F at the Σ5 (310)[001] symmetric tilt grain boundary in fcc Al, one solute atom per 1.01 nm²
functional: RPBE
remark: the same calculation in r2SCAN missed its lab check
segregation energy from its most stable form, off the lattice sites beside an empty Al site, in bulk Al (negative if bound) (most stable site): -0.56 eV